{"compound": "NaNO2", "space_group": "Imm2", "system": "-0.8% uniaxial strain along [001]", "method": "GGA-PBEsol", "static dielectric constant ε_0": 5.0, "experimental value": "unstrained NaNO2 (Imm2): static permittivity = 8 (single crystal, 300 K, largest value)"}